Simulation summary

Task: estimate the DFT-HSE06 result for neutral antisite Te on the Ga sublattice (Te_{Ga}) in ordered In0.5Ga0.25Al0.25Te (I-42m, no. 121) (cell size N_atoms = 32).
Answer: computed gap between filled and empty levels 0.000 eV

Task: estimate the optB88-vdW result for an aluminum-for-bismuth substitution (next to 3 S) in trigonal Bi3STe2 (No. 164) (1 out of 18).
Answer: computed gap between filled and empty levels 0.000 eV

Q: What does DFT-HSE06 give for a Ru dopant on a Zr site (Ru_{Zr}) in reidite (zirconium orthosilicate) (1 out of 4)?
A: The computed gap between filled and empty levels is 2.178 eV, the net spin moment of the cell is 2 μB and the largest spin moment on one atom is 1.416 μB.

Task: estimate the r2SCAN+rVV10 result for a Ge dopant on a Ga site (Ge_{Ga}) (site 1 of 3) in Ga3In4P6As (R3m, no. 160) (1 out of 9).
Answer: computed gap between filled and empty levels 0.000 eV

Q: What does AM05 give for Ag2HgSnS2Se2 (Fmm2)?
A: The computed gap between filled and empty levels is 0.106 eV.

Q: What does optB86b-vdW give for Sc6YN7 (Immm, no. 71)?
A: The computed gap between filled and empty levels is 0.000 eV.

Q: What does DFT-PBEsol give for Cu2CoSnS4 (I-42m)?
A: The computed gap between filled and empty levels is 0.000 eV.

Task: estimate the DFT-HSE06 result for a Nb dopant on a Si site (Nb_{Si}) in chalcopyrite cadmium silicon arsenide (1 out of 8).
Answer: computed gap between filled and empty levels 0.840 eV

Q: What does AM05 give for a Pt dopant on a Cd site (Pt_{Cd}) in cadmium cyanamide (R-3m, no. 166) (1 out of 16)?
A: The computed gap between filled and empty levels is 0.538 eV.

Q: What does DFT-HSE06 give for Fe substituting for Mn in Mn2Cr3GaS8 (R-3m) (1 in 4)?
A: The computed gap between filled and empty levels is 1.461 eV, the net spin moment of the cell is 1 μB and the largest spin moment on one atom is 4.415 μB.

Task: estimate the DFT (LDA) result for AlB3P4 (R3m, no. 160).
Answer: computed gap between filled and empty levels 0.000 eV

Task: estimate the PBEsol+D3(BJ) result for Cu substituting for Mg in MgHg3S4 (P-43m) (1 in 4).
Answer: computed gap between filled and empty levels 0.000 eV

Task: estimate the vdW-DF3-opt2 result for ordered In0.75Ga0.25As0.25Sb0.75 (R3m, no. 160).
Answer: computed gap between filled and empty levels 0.000 eV

Q: What does B3LYP give for a Hf dopant on an In site (Hf_{In}) (site 2 of 5) in Al2In5PAs6 (Imm2, no. 44) (1 out of 10)?
A: The computed gap between filled and empty levels is 0.000 eV.

Task: estimate the HSE06+D3(BJ) result for a Zr dopant on a Ga site (Zr_{Ga}) in gallium(II) sulfide (R-3m, no. 166) (1 out of 14).
Answer: computed gap between filled and empty levels 0.859 eV, net spin moment of the cell 1 μB and largest spin moment on one atom 0.591 μB

Task: estimate the r2SCAN+rVV10 result for Pb substituting for Al in Ti4AlN3 (P63/mmc) (25% Pb).
Answer: computed gap between filled and empty levels 0.000 eV